DFT results

## monoclinic hafnia in P2₁/c, point defect Ir(Hf), charge +2, spin 3/2, about C1 symmetry, nucleus: O with 1 Ir at 1.95 Å and 3 Hf at 2.28 to 2.57 Å, 1.95 Å from the atom with the most spin
r2SCAN on HSE06 geometries results
remark: the ground state is unsure; in a test radical the isotropic part was over 25% off the all-electron value
¹⁷O A_iso: -10.5 MHz
¹⁷O dipolar hyperfine coupling T (A∥ = a_iso + 2T): 6.22 MHz